Within r²SCAN+rVV10 with HSE06 band edges, orthorhombic Y4C5(010) deposited on cubic BaO(100), fit 2 (remark: this method failed a lab check: a barrier's change between two metals on one substrate) is found to have a Φ_Bn of 0.592 eV and a Φ_Bp of 2.63 eV.
Within r²SCAN+rVV10 with HSE06 band edges, orthorhombic Ru5Si3(100) deposited on trigonal MgBr2(0001) (remark: this method failed a lab check: a barrier's change between two metals on one substrate) is found to have a Φ_Bn of 1.01 eV and a Φ_Bp of 4.45 eV.
Within r²SCAN+rVV10 with HSE06 band edges, cubic Ag(111) deposited on trigonal MgBr2(0001) (remark: this method failed a lab check: a barrier's change between two metals on one substrate) is found to have a Φ_Bn of 1.33 eV and a Φ_Bp of 4.13 eV.
tetragonal NbPd3(001) deposited on orthorhombic V2MoO8(100) was studied in r²SCAN+rVV10 with HSE06 band edges (remark: this method failed a lab check: a barrier's change between two metals on one substrate), where its Φ_Bn equals 0.0450 eV and its Φ_Bp equals 1.90 eV.
TiSi2(001) (Cmcm) deposited on monoclinic HfO2(10-1) was studied in r²SCAN+rVV10 with HSE06 band edges (remark: this method failed a lab check: a barrier's change between two metals on one substrate), where its Φ_Bn equals 1.68 eV and its Φ_Bp equals 3.99 eV.
hexagonal FeSn(0001) deposited on TiO2(101) (P42/mnm), fit 2 was studied in r²SCAN+rVV10 with HSE06 band edges (remark: this method failed a lab check: a barrier's change between two metals on one substrate), where its Φ_Bn equals 0.437 eV and its Φ_Bp equals 2.94 eV.
Within r²SCAN+rVV10 with HSE06 band edges, orthorhombic Ga(001) deposited on trigonal SnSe2(0001) (remark: this method failed a lab check: a barrier's change between two metals on one substrate) is found to have a Φ_Bn of 0.165 eV and a Φ_Bp of 1.10 eV.
hexagonal NbN(10-12) deposited on monoclinic Ga2O3(100), fit 2 was studied in r²SCAN+rVV10 with HSE06 band edges (remark: this method failed a lab check: a barrier's change between two metals on one substrate), where its Φ_Bn equals -0.0376 eV and its Φ_Bp equals 4.21 eV.
hexagonal Ti(10-10) deposited on tetragonal HgCdTe2(001) [zincblende (100)] was studied in r²SCAN+rVV10 with HSE06 band edges (remark: this method failed a lab check: a barrier's change between two metals on one substrate), where its Φ_Bn equals 0.0219 eV and its Φ_Bp equals 0.411 eV.
Within r²SCAN with HSE06 band edges, Ti2AlC on InAs(110) (remark: this method failed a lab check: a barrier's change between two contacts on one III–V crystal; this method failed a lab check: a barrier's change between two nitrides or other such compounds on Si or Ge) is found to have a Φ_Bn of -0.754 eV and a Φ_Bp of 1.00 eV.
Within r²SCAN+rVV10 with HSE06 band edges, hexagonal MoP(10-10) deposited on orthorhombic AlGaN2(010) [wurtzite (10-10)] (remark: this method failed a lab check: a barrier's change between two metals on one substrate) is found to have a Φ_Bn of 1.09 eV and a Φ_Bp of 3.30 eV.
Within r²SCAN+rVV10 with HSE06 band edges, cubic Cu(100) deposited on rhombohedral BaSiF6(10-10) (remark: this method failed a lab check: a barrier's change between two metals on one substrate) is found to have a Φ_Bn of 4.01 eV and a Φ_Bp of 6.30 eV.
Within r²SCAN+rVV10 with HSE06 band edges, cubic Fe(110) deposited on tetragonal ZnF2(101), fit 3 (remark: this method failed a lab check: a barrier's change between two metals on one substrate) is found to have a Φ_Bn of 1.71 eV and a Φ_Bp of 4.45 eV.
Within r²SCAN with HSE06 band edges, a Zr5Si3/In2AsP(001) stack (remark: this method failed a lab check: a barrier's change between two contacts on one III–V crystal; this method failed a lab check: a barrier's change between two nitrides or other such compounds on Si or Ge) is found to have a Φ_Bn of -0.0168 eV and a Φ_Bp of 0.768 eV.
a TaN/CdSe(10-10) stack was studied in r²SCAN with HSE06 band edges (remark: this method failed a lab check: a barrier's change between two contacts on one III–V crystal; this method failed a lab check: a barrier's change between two nitrides or other such compounds on Si or Ge), where its Φ_Bn equals -0.155 eV and its Φ_Bp equals 1.57 eV.
P63/mmc Ru(10-11) on Pmc21 ScAlN2(110) [wurtzite (10-10)] was studied in r²SCAN+rVV10 with HSE06 band edges (remark: this method failed a lab check: a barrier's change between two metals on one substrate), where its Φ_Bn equals 2.16 eV and its Φ_Bp equals 2.05 eV.
tetragonal In(001) deposited on cubic Cs2ZrCl6(100) was studied in r²SCAN+rVV10 with HSE06 band edges (remark: this method failed a lab check: a barrier's change between two metals on one substrate), where its Φ_Bn equals 1.68 eV and its Φ_Bp equals 3.24 eV.
Fm-3m Al(110) on F-43m BeS(110) was studied in r²SCAN+rVV10 with HSE06 band edges (remark: this method failed a lab check: a barrier's change between two metals on one substrate), where its Φ_Bn equals 1.05 eV and its Φ_Bp equals 3.03 eV.
Within r²SCAN+rVV10 with HSE06 band edges, C2/m TaSb2(001) on Imma Zn2SnO4(100) [spinel (110)], fit 2 (remark: this method failed a lab check: a barrier's change between two metals on one substrate) is found to have a Φ_Bn of 0.0357 eV and a Φ_Bp of 2.78 eV.
cubic Au(100) deposited on orthorhombic Sc2S3(001) was studied in r²SCAN+rVV10 with HSE06 band edges (remark: this method failed a lab check: a barrier's change between two metals on one substrate), where its Φ_Bn equals 0.322 eV and its Φ_Bp equals 1.61 eV.
Within r²SCAN+rVV10 with HSE06 band edges, I4/mmm In(110) on I41/a CaWO4(001), fit 2 (remark: this method failed a lab check: a barrier's change between two metals on one substrate) is found to have a Φ_Bn of 0.797 eV and a Φ_Bp of 4.78 eV.
monoclinic CuAl(10-1) deposited on hexagonal AlN(10-10) was studied in r²SCAN+rVV10 with HSE06 band edges (remark: this method failed a lab check: a barrier's change between two metals on one substrate), where its Φ_Bn equals 2.80 eV and its Φ_Bp equals 2.85 eV.
Within r²SCAN+rVV10 with HSE06 band edges, cubic Ir(100) deposited on cubic BaZrO3(100), fit 2 (remark: this method failed a lab check: a barrier's change between two metals on one substrate) is found to have a Φ_Bn of 2.18 eV and a Φ_Bp of 2.50 eV.
Within r²SCAN+rVV10 with HSE06 band edges, tetragonal NbP(001) deposited on cubic Ge(110), fit 2 (remark: this method failed a lab check: a barrier's change between two metals on one substrate) is found to have a Φ_Bn of 0.792 eV and a Φ_Bp of -0.121 eV.